Compound, Space group, Functional, Result
PtPr, "Cmcm, orthorhombic", r²SCAN, intraband plasma frequency 5.22 eV; rms band velocity at the Fermi level 6.38 ×10⁵ m/s; ρ_0λ product 11.9 ×10⁻¹⁶ Ω m²; lowest Drude plasma frequency 4.10 eV; largest principal plasma frequency 6.02 eV; resistivity scaling figure of merit ρλ for the best axis 9.06 ×10⁻¹⁶ Ω m²
AlAu4Ag2Sr2, "I4/mmm, tetragonal", r²SCAN, intraband plasma frequency 5.84 eV; rms band velocity at the Fermi level 9.40 ×10⁵ m/s; ρ_0λ product 14.2 ×10⁻¹⁶ Ω m²; lowest Drude plasma frequency 5.40 eV; largest principal plasma frequency 6.05 eV; resistivity scaling figure of merit ρλ for the best axis 13.6 ×10⁻¹⁶ Ω m²
GaIrY2, "P21/m, monoclinic", r²SCAN, intraband plasma frequency 3.18 eV; rms band velocity at the Fermi level 3.23 ×10⁵ m/s; ρ_0λ product 17.4 ×10⁻¹⁶ Ω m²; lowest Drude plasma frequency 2.44 eV; largest principal plasma frequency 3.53 eV; resistivity scaling figure of merit ρλ for the best axis 14.3 ×10⁻¹⁶ Ω m²
YHfIr, Pnma, r²SCAN, intraband plasma frequency 2.51 eV; rms band velocity at the Fermi level 2.52 ×10⁵ m/s; ρ_0λ product 22.1 ×10⁻¹⁶ Ω m²; lowest Drude plasma frequency 2.10 eV; largest principal plasma frequency 3.03 eV; resistivity scaling figure of merit ρλ for the best axis 16.0 ×10⁻¹⁶ Ω m²
Y4RuAu3, P4/mmm, r²SCAN, intraband plasma frequency 4.84 eV; rms band velocity at the Fermi level 6.01 ×10⁵ m/s; ρ_0λ product 13.4 ×10⁻¹⁶ Ω m²; lowest Drude plasma frequency 4.70 eV; largest principal plasma frequency 4.90 eV; resistivity scaling figure of merit ρλ for the best axis 12.9 ×10⁻¹⁶ Ω m²
Mg5Ca, "F-43m, cubic", r²SCAN, intraband plasma frequency 4.78 eV; rms band velocity at the Fermi level 7.48 ×10⁵ m/s; ρ_0λ product 17.4 ×10⁻¹⁶ Ω m²
Al2Ti6N, "I4/mmm, tetragonal", r²SCAN, intraband plasma frequency 1.92 eV; rms band velocity at the Fermi level 1.56 ×10⁵ m/s; ρ_0λ product 22.7 ×10⁻¹⁶ Ω m²; lowest Drude plasma frequency 1.73 eV; largest principal plasma frequency 2.01 eV; resistivity scaling figure of merit ρλ for the best axis 20.9 ×10⁻¹⁶ Ω m²
Zr2Te3, "C2/c, monoclinic", r2SCAN+rVV10, intraband plasma frequency 3.44 eV; rms band velocity at the Fermi level 4.86 ×10⁵ m/s; ρ_0λ product 21.5 ×10⁻¹⁶ Ω m²; lowest Drude plasma frequency 2.45 eV; largest principal plasma frequency 4.18 eV; resistivity scaling figure of merit ρλ for the best axis 15.3 ×10⁻¹⁶ Ω m²